At the DD-PBE0 on HSE06 geometries level, N substituting for O in rutile GeO2 [No. 136] (charge +2, spin 1/2, about C1 symmetry) (remark: this charge is never the stable one) shows a summed spin population Σρ(Ge) of 0.00 electrons, a summed spin population Σρ(N) of 0.79 electrons and a summed spin population Σρ(O) of 0.21 electrons.

According to PBEsol on HSE06 geometries, a complex of Ge substituting for Si and Ge substituting for Si in α-quartz SiO2 (charge -1, spin 1/2, about C1 symmetry) (remark: this charge is never the stable one) has a summed spin population Σρ(Ge) of 0.40 electrons, a summed spin population Σρ(O) of 0.58 electrons and a summed spin population Σρ(Si) of 0.02 electrons.